[HSE06 ΔSCF on r²SCAN+rVV10 geometries] hydroxylated m-HfO₂(001) slab with 7.6 bridge-bonded OH per nm² of surface, surface Hf atom (bonded to 6 O; 1.5 Å below the adsorbate-free surface's top heavy atom) beside the adsorbed product of the step O-H* + (O)2HfCl2* → (O)3HfCl* + HCl (earlier: HfCl4 binds at O-H and loses Cl as HCl, then the grafted group loses Cl as HCl to another O-H), adsorbed at an areal density of 0.95/nm² (remark: its lab check passed, but had no case like this; the product may have lower forms; less sure for a transition metal in a compound): Hf 4f7/2 chemical shift referenced to the substrate's own Hf 4f7/2 line = -0.24 eV
[all-electron r²SCAN ΔSCF on r²SCAN+rVV10 geometries] gaseous tantalum pentafluoride (TaF5), F atom (bonded to Ta; F-Ta 1.88 Å; one of 2 alike), gas phase, single molecule (remark: its lab check passed, but lacked some of these elements): F 1s binding energy minus that of F bonded to H in gaseous HF = -1.71 eV
[DFT-HSE06] beta-Si₃N₄ (space group P6₃/m, #176), Se incorporated on the N sublattice (Se_N), charge -2, spin 1/2, on the N site with 3 Si at a mean 1.74 Å, about C1 symmetry, nucleus: Si with 4 N at 1.69 to 1.75 Å, 5.53 Å from the atom with the most spin (remark: this charge is never the stable one; the isotropic part lacks core polarization): ²⁹Si isotropic hyperfine coupling constant = -19.3 MHz, b(²⁹Si) (A∥ = a + 2b) = -1.01 MHz
[r²SCAN+rVV10 on rescaled PBEsol geometries] Al (space group Fm-3m), kink in the A step (close-packed, with a square microfacet) on the (111) surface, unreconstructed, from the vicinal (15 13 23) surface with kinks 12.8 Å apart and terraces 9.3 Å wide (remark: this method missed its lab check; not converged with the slab's thickness or the k-mesh): kink creation energy = 77 meV, estimated mean separation of thermally excited kinks (25 °C, independent-kink approximation) = 3.1 nm, estimated mean separation of thermally excited kinks (200 °C, independent-kink approximation) = 1.2 nm, estimated mean separation of thermally excited kinks (400 °C, independent-kink approximation) = 0.82 nm
[DFT-r2SCAN] ZrC (space group Fm-3m), Hf migration by the vacancy mechanism, on Zr's site, paired with a vacancy of Zr: Bader charge on Hf in the most stable configuration = 2.01 e, m_Hf, lowest-energy state = 0 μ_B, defect-induced volume change upon relaxation, lowest-energy state = 1.3 Å3, d_min(Hf-C) in the lowest-energy configuration = 2.20 Å
[rev-vdW-DF2] Si(100)-(2×1) surface made up of H–Si–Si–OH dimers with all OH groups on one side of the row, band of the Si-O stretch of OH bonded to Si (one mode per cell) at the reacting site after the step O-H* + O-MoO2Cl* → (O)2MoO2* + HCl (earlier: MoO2Cl2 binds at O-H and loses Cl as HCl), 1.2 nm² per periodic cell (remark: the product may have lower forms): harmonic normal-mode frequency = 767 cm⁻¹
[harmonic transition-state theory on r²SCAN+rVV10//rev-vdW-DF2] Ir(CH₂CHCH₂)₃(ads) → Ir(CH₂CHCH₂)₂(CH₂CCH₂)(ads) + H(ads) on Ir(211) at a CH₂CHCH₂ precoverage of 2.2 nm⁻², slab cell with a surface area of 1.82 nm² (remark: the same calculation in rev-vdW-DF2 missed its lab check on clean surfaces' barriers; may be too fast, as any rise to the separated fragments isn't counted): log10 of the forward rate constant in s⁻¹ at 200 °C = 4.0, log10 of the forward rate constant in s⁻¹ at 300 °C = 5.6, log10 of the forward rate constant in s⁻¹ at 400 °C = 6.7, log10 of the reactive sticking probability at 300 °C, assuming no blocking by the layer = 0.0
[DFT-r2SCAN] amorphous In-Ga-Zn-O (In:Ga:Zn = 3:1:1), O atom (bonded to 2 In, 1 Ga and 1 Zn; 2.55 Å from the defect) at an O vacancy holding one H (charge +1; as H on metal; the missing O was bonded to 2 In, 1 Ga and 1 Zn; nearest metals Ga at 1.7 Å, In at 2.2 Å, In at 2.3 Å, Zn at 2.7 Å and Ga at 3.2 Å) (remark: not checked against measurements; a learned potential made the glass; includes a lasting rearrangement of the glass; without the cell's charged background, about 0.2 eV higher per unit of positive charge; with the core hole its sign may differ): initial-state oxygen 1s core-electron binding energy minus its mean value in the film without defects = 0.47 eV, initial-state chemical shift of the O 1s XPS binding energy from the same atom's defect-free value = 0.18 eV
[HSE06 (relaxed in HSE06)] Cl_O in low-density a-InGaZnO₄ (4.75 g/cm³), site: O, original neighbors: Zn 1.95 Å, Zn 2.00 Å, Zn 2.05 Å, In 2.06 Å, Fermi level: CBM, reference states: ½Cl₂ and ½O₂ (remark: a learned potential made the glass; not checked against measurements; one site in one model; includes a lasting rearrangement of the glass): charged-state formation energy (q = +1) = 1.25 eV
[DFT-HSE06] O vacancy with 2 N in place of 2 O beside it near the interface of orthorhombic Hf0.5Zr0.5O2(100) on amorphous Al2O3, 0.0 Å from interface 1 on the amorphous Al₂O₃ side (remark: one site in one model; a lower structure may be missing; involves a charge at which two N have bonded as N2 or its anion; includes a wider rearrangement of the stack; not checked against measurements): passivation reaction energy (negative if exothermic) exchanging atoms with N2 molecules and O2 molecules (Fermi level at mid-gap of orthorhombic Hf0.5Zr0.5O2) = 7.92 eV
[HSE06 on r²SCAN geometries] InP (space group F-43m, #216), P PKA, one 15.7 eV recoil event along [-0.08 -1 -0.75] in a 144-atom cell at 0 K, 4-fold coordinated by In, launched 33° from the vector to a bonded neighbour, initial line of flight passing 0.7 Å from the P atom 4.1 Å ahead (remark: not checked against measurements): stored energy of the relaxed damage = 3.84 eV
[DFT-HSE06] vacant As site close to the coherent, pseudomorphic Al₀.₂₅Ga₀.₇₅As/GaAs(001) interface, 3.5 Å from the interface 1 plane, in GaAs, coordinated to 4 Ga (remark: one site in one model; shallow levels aren't counted; the defect moves or rebonds away from this site): stable charge state at the VBM of GaAs = 1 e, q (EF at GaAs CBM) = -3 e
[DFT-PBEsol] cluster of 4 Nb atoms on the clean Ti termination of TiN(111), most stable 3D or vertical isomer (remark: includes a change of the slab's own moment; the slab's magnetism may be an artefact): shortest Nb-Nb internuclear distance in the cluster = 2.35 Å, nearest-neighbour distance to surface Ti = 2.72 Å, Bader net charge on the supported cluster (positive = electron-deficient) = -1.02 e, total Hirshfeld spin moment of the cluster = 0.0 μ_B, adhesion energy relative to the free cluster frozen in its supported geometry (positive = bound) = 12.42 eV
[optB88-vdW//rev-vdW-DF2] reaction SiH3CH3* → CH3* + SiH3* on Ni/Si-terminated NiSi(111) precovered with 5.2 CH3 per nm², slab cell with a surface area of 1.16 nm² (remark: not checked against measurements): reaction energy E_rxn, non-interacting separate adsorbates = 0.54 eV
[r²SCAN+rVV10] a single B adatom on bare ZrN(100) (remark: this method missed its lab check on barriers; the program warned about an electronic state): lowest hopping diffusion barrier = 2.344 eV
[HSE06 on r²SCAN geometries] amorphous Ga-Zn-O with Ga:Zn = 5:1, Ga atom (bonded to 4 O; 3.25 Å from the defect) at interstitial H (charge -1; as a hydroxyl; nearest metals Ga at 2.5 Å, Ga at 2.5 Å, Ga at 2.5 Å, Zn at 2.6 Å and Ga at 3.2 Å) (remark: such values missed their lab check; a learned potential made the glass; metals trap two of the electrons): C_Q (e²qQ/h) of ⁷¹Ga = -19.6 MHz
[DFT-PBEsol] Rh (space group Fm-3m, #225), randomly distributed Hf_Rh substitutional defects, c = 2.9/100 per lattice site: root mean square deviation (RMSD) of atomic positions from the lattice sites = 0.03 Å, maximum principal strain of any cell against the equal-volume ideal crystal, uncertainty up to 2 percentage points = 0.1 %
[r²SCAN+rVV10//rev-vdW-DF2] CH₃CHCHNCH₃* → CH₃CCHNCH₃* + H* on θ-CuAl₂(101) (Al/Cu-terminated) (remark: not checked against measurements; the surface itself rearranges): reaction energy E_rxn, non-interacting separate adsorbates = -0.01 eV
[DFT-HSE06] aluminum vacancy near the interface of (0001)-oriented Al₀.₂₅Ga₀.₇₅N with Al₂O₃, Al₀.₂₅Ga₀.₇₅N (0001) Ga-face against Al₂O₃, interface 1, 3.4 Å into Al₀.₂₅Ga₀.₇₅N, site bonded to 4 N (remark: one site in one model; the defect moves or rebonds away from this site): spin-only total magnetic moment of the supercell, charge state +3 = 0.00 μ_B, R_min(N-N) across the vacancy (charge +3) = 1.13 Å
[HSE06+rVV10 on r²SCAN+rVV10 geometries] 1T-TiS₂ monolayer, free-standing, with one top-side S point vacancy and one Hf atom (remark: not checked against measurements; the atom pulls one of the sheet's from its place): trans-sheet penetration energy barrier measured from the deepest adsorption or binding site = 1.09 eV
[DD-r²SCAN] rhombohedral perovskite LaAlO₃, vacancy-F pair (v_Al–F_O), ground-state configuration in each charge state (remark: rough, as the host's stress is far from linear; not checked against measurements): minimum principal component of the elastic dipole tensor, charge state -2, Fermi level at the valence band maximum (positive for expansion) = 6.6 eV, intermediate principal value of the elastic dipole tensor (positive = expansive) for charge state -2, Fermi level at the VBM = 9.2 eV, largest eigenvalue of the defect force-dipole tensor at charge -2, with the Fermi level at the valence band edge (positive when the defect expands the lattice) = 10.7 eV
[DFT-r2SCAN] AlN (hexagonal, P63mc) with 6.25% Sn occupancy on the Al site (3.0×10²¹ cm⁻³), periodic neutral impurities, r2SCAN lattice of the undoped host, spin-orbit coupling neglected (remark: not checked against measurements; its carriers are neither clearly free nor bound): dopant-induced VB edge shift (host-core reference) = -0.033 eV, band-unfolding weight of the VBM state = 89 %, percentage contribution of tin to the valence band maximum (VBM) = 1.8 %, minority-spin VBM minus majority-spin VBM = 0.072 eV
[r²SCAN on HSE06 geometries] tetragonal rutile SnO₂, Al-Al pair (Al_Sn–Al_Sn), charge 0, spin 1, about C1 symmetry, nucleus: O with 2 Al at 2.12 to 2.17 Å and 1 Sn at 2.21 Å, with the most spin (remark: in a test radical the isotropic part was over 25% off the all-electron value): isotropic hyperfine parameter a for ¹⁷O = -50.7 MHz, A_dip(¹⁷O) (A∥ = A_iso + 2A_dip) = -61.8 MHz
[r²SCAN+rVV10//rev-vdW-DF2] reaction Hf(CH3O)(MeCp)2(CH3)* + H* → Hf(CH3O)(MeCp)2* + CH4* on Hf/N-terminated HfN(100) (remark: this method puts whole depositions too far uphill): reaction energy E_rxn, non-interacting separate adsorbates = 0.22 eV